Computed values

We ran TASK on an O vacancy with added 2 H near the interface of SiO2 on the polar faces of 4H-SiC (depth 3.1 Å from interface 1 into amorphous SiO2, 4H-SiC Si face (0001)) (remark: one site in one model; shallow levels aren't counted; its depth differs with its charge) and found that its stable charge across the gap of 4H-SiC is 0.00 e.